DFT results

[r2SCAN] LaMnNiP2 (space group I-4m2, tetragonal): 5d-projected electron count per La site in the occupied bands = 2.2, 4f-projected electron count per La site in the occupied bands = 0.2, normalized first moment of the occupied La 4f projected density of states about EF = -2.00 eV, 3d-projected electron count per Mn site in the occupied bands = 5.7, normalized first moment of the occupied Mn 3d projected density of states about EF = -3.22 eV, 3d-projected electron count per Ni site in the occupied bands = 8.9
[r2SCAN] Rb2CuAuF6 (space group I4/mmm, tetragonal): 4p-projected electron count per Rb site in the occupied bands = 6.0, rubidium 4p band centre (filled states only, valence band top at zero) = -9.65 eV, 3d-projected electron count per Cu site in the occupied bands = 9.1, copper 3d band centre (filled states only, valence band top at zero) = -2.25 eV, 5d-projected electron count per Au site in the occupied bands = 9.2, gold 5d band centre (filled states only, valence band top at zero) = -2.97 eV
[r2SCAN] Mn5Ge2 (space group Ibam): 3d-projected electron count per Mn site in the occupied bands = 5.7, normalized first moment of the occupied Mn 3d projected density of states about EF = -3.02 eV, 4s-projected electron count per Ge site in the occupied bands = 1.5, normalized first moment of the occupied Ge 4s projected density of states about EF = -9.57 eV, 4p-projected electron count per Ge site in the occupied bands = 3.6, normalized first moment of the occupied Ge 4p projected density of states about EF = -3.67 eV
[r2SCAN] Ba6Ca2RuIr3O18 (space group Cm, monoclinic): 5p-projected electron count per Ba site in the occupied bands = 5.9, normalized first moment of the occupied Ba 5p projected density of states about EF = -12.27 eV, 4d-projected electron count per Ru site in the occupied bands = 5.5, normalized first moment of the occupied Ru 4d projected density of states about EF = -4.99 eV, 5d-projected electron count per Ir site in the occupied bands = 6.3, normalized first moment of the occupied Ir 5d projected density of states about EF = -4.80 eV
[r2SCAN] Sr2Al2Ge2P (space group C2/m, monoclinic): 3p-projected electron count per Al site in the occupied bands = 2.0, 4s-projected electron count per Ge site in the occupied bands = 1.5, normalized first moment of the occupied Ge 4s projected density of states about EF = -7.97 eV, 4p-projected electron count per Ge site in the occupied bands = 3.4, normalized first moment of the occupied Ge 4p projected density of states about EF = -2.10 eV, 3p-projected electron count per P site in the occupied bands = 4.5
[r2SCAN] Ca2InSn (space group P4/mmm, tetragonal): 5s-projected electron count per In site in the occupied bands = 1.6, normalized first moment of the occupied In 5s projected density of states about EF = -5.34 eV, 5p-projected electron count per In site in the occupied bands = 2.6, normalized first moment of the occupied In 5p projected density of states about EF = -1.74 eV, 5s-projected electron count per Sn site in the occupied bands = 1.7, normalized first moment of the occupied Sn 5s projected density of states about EF = -7.34 eV
[r2SCAN] MnIn2IO8 (space group Cmmm): 3d-projected electron count per Mn site in the occupied bands = 4.9, manganese 3d band centre (filled states only, valence band top at zero) = -2.71 eV, 5s-projected electron count per In site in the occupied bands = 0.5, indium 5s band centre (filled states only, valence band top at zero) = -6.01 eV, 5p-projected electron count per In site in the occupied bands = 0.7, indium 5p band centre (filled states only, valence band top at zero) = -4.47 eV
[r2SCAN] SrCaMgZn (space group F-43m): 3d-projected electron count per Zn site in the occupied bands = 10, normalized first moment of the occupied Zn 3d projected density of states about EF = -7.00 eV
[r2SCAN] FePtAl (space group Cmcm, orthorhombic): 3d-projected electron count per Fe site in the occupied bands = 6.7, normalized first moment of the occupied Fe 3d projected density of states about EF = -2.85 eV, 5d-projected electron count per Pt site in the occupied bands = 9.1, normalized first moment of the occupied Pt 5d projected density of states about EF = -4.30 eV, 3p-projected electron count per Al site in the occupied bands = 2.4, normalized first moment of the occupied Al 3p projected density of states about EF = -4.62 eV
[r2SCAN+rVV10] PHSF2 (space group P21/c, monoclinic): 2p-projected electron count per F site in the occupied bands = 5.4, fluorine 2p band centre (filled states only, valence band top at zero) = -6.08 eV
[r2SCAN] TaNiSi (space group P21/m, monoclinic): 5d-projected electron count per Ta site in the occupied bands = 4.2, normalized first moment of the occupied Ta 5d projected density of states about EF = -3.14 eV, 3d-projected electron count per Ni site in the occupied bands = 8.8, normalized first moment of the occupied Ni 3d projected density of states about EF = -2.82 eV, 3p-projected electron count per Si site in the occupied bands = 3.1, normalized first moment of the occupied Si 3p projected density of states about EF = -4.51 eV
[r2SCAN] YRh3Si2 (space group P6/mmm, hexagonal): 4d-projected electron count per Y site in the occupied bands = 1.9, normalized first moment of the occupied Y 4d projected density of states about EF = -2.83 eV, 4d-projected electron count per Rh site in the occupied bands = 8.4, normalized first moment of the occupied Rh 4d projected density of states about EF = -3.21 eV, 3p-projected electron count per Si site in the occupied bands = 2.7, normalized first moment of the occupied Si 3p projected density of states about EF = -4.39 eV
[r2SCAN+rVV10] PbGa2ZrCl8 (space group P2/m): 4d-projected electron count per Zr site in the occupied bands = 2.4, 3p-projected electron count per Cl site in the occupied bands = 5.4, chlorine 3p band centre (filled states only, valence band top at zero) = -2.92 eV
[r2SCAN+rVV10] Ca2Pd3Bi5 (space group Cmc21, orthorhombic): 4d-projected electron count per Pd site in the occupied bands = 9.4, normalized first moment of the occupied Pd 4d projected density of states about EF = -3.28 eV, 6s-projected electron count per Bi site in the occupied bands = 1.9, normalized first moment of the occupied Bi 6s projected density of states about EF = -11.18 eV, 6p-projected electron count per Bi site in the occupied bands = 3.5, normalized first moment of the occupied Bi 6p projected density of states about EF = -3.21 eV
[r2SCAN] Ca2NiPd4As3 (space group P-4m2, tetragonal): 4p-projected electron count per As site in the occupied bands = 3.9, normalized first moment of the occupied As 4p projected density of states about EF = -3.84 eV
[r2SCAN+rVV10] C12H18N8O2 (space group P-1, triclinic): 2p-projected electron count per N site in the occupied bands = 3.8, nitrogen 2p band centre (filled states only, valence band top at zero) = -5.16 eV